Simulation summary

[GGA-PBEsol] 4-atom Ni cluster on bare β-Mo2N(001), no reaction with the surface (remark: the same calculation in r2SCAN+rVV10 missed its lab check): energy of the heaped or upright form less the flat-lying form = 1.59 eV
[GGA-PBEsol] a 2-atom Ni cluster on monolayer MoSe2, unreacted with the surface (remark: the same calculation in r2SCAN+rVV10 missed its lab check; rests on an intact structure that is metastable against reacting with the surface): energy of the heaped or upright form less the flat-lying form = 1.67 eV
[GGA-PBEsol] In_5 on hydroxylated α-Al2O3(0001) (15.3 bridging OH nm⁻²), no reaction with the surface (remark: the same calculation in r2SCAN+rVV10 missed its lab check; the flat form isn't level): energy of the heaped or upright form less the flat-lying form = -0.23 eV
[RPBE] clean ZrN(100) surface with an adsorbed Cu_5 cluster, no reaction with the surface (remark: the same calculation in r2SCAN+rVV10 missed its lab check; the flat form isn't level): energy of the heaped or upright form less the flat-lying form = 0.01 eV